Compound & System & Functional & Remark & Δω_harm (⁷Li → ⁶Li at the defect) [cm^-1] & Change in harmonic vibrational frequency upon ¹⁵N labeling of one ¹⁴N located 2.03 Å from the Li of the defect [cm^-1] \\
\hline
wurtzite GaN & Li–Mn defect pair (Li_Ga–Mn_Ga), charge -2, Cs symmetry, local vibrational mode: the 7th highest of 8, in a phonon gap & r2SCAN & its lab check passed, but had no case like this & 9.3 & -3.0 \\